optB88-vdW run on Cs2CuAuCl6 (cesium copper gold chloride) (space group I4/mmm) finished: hole eff. mass (directional harmonic avg.) = 0.544 m_0
PBEsol run on Mg3Sc2SiO8 (space group Cm) finished: hole eff. mass (directional harmonic avg.) = 2.160 m_0
r²SCAN+D3(BJ) run on Ba2AuP (barium gold phosphide) (space group R-3m) (remark: doubtful) finished: hole eff. mass (directional harmonic avg.) = 1.282 m_0
TPSS run on K2SBr5Cl (space group I4mm) (remark: doubtful) finished: hole eff. mass (directional harmonic avg.) = 1.099 m_0
r²SCAN+D3(BJ) run on InSb3S2Te4 (space group P1), isolated sheet, 2 layers thick finished: hole eff. mass (directional harmonic avg.) = 0.265 m_0
r2SCAN run on ordered Cs0.2Rb0.8F (space group C2/m) (remark: doubtful) finished: hole eff. mass (directional harmonic avg.) = 4.144 m_0
LDA run on Zn2GaNO2 (space group Cmc2_1) finished: hole eff. mass (directional harmonic avg.) = 0.469 m_0
SCAN run on Li2AgVS3Se (space group Cm) (remark: doubtful) finished: hole eff. mass (directional harmonic avg.) = 1.378 m_0